SrAgBiS3 (#11) by r2SCAN+rVV10 -> stiffness coefficient c46 -0.8 GPa
(C6H6O2)(C10H2N4) (#2) by hybrid DFT (HSE06) -> computed minimum direct band gap 1.67 eV, computed E_g^SOC 1.53 eV
K2LiCdF6 (#225) by DFT (r2SCAN) -> ⟨V_Bader⟩(K) 18.5 Å3, ⟨V_Bader⟩(Li) 2.9 Å3, ⟨V_Bader⟩(Cd) 12.2 Å3, ⟨V_Bader⟩(F) 14.6 Å3
C12H18O5 (#7) by r2SCAN+rVV10 shifted to the HSE06 gap -> refractive index in the long-wavelength limit 1.60, high-frequency relative permittivity 2.57, index of refraction at 589 nm 1.62, Δn (long-wavelength limit) 0.083, birefringence Δn at 589 nm 0.090, Abbe's number 53